Formula & Symmetry & Functional & E$_{form}$ [eV atom⁻¹] \\
\hline
F6 In1 Li1 Sn1 & P-31c & r2SCAN & -2.71 \\
EuHf(PO$_{4}$)$_{2}$ & C2/m & r2SCAN & -3.04 \\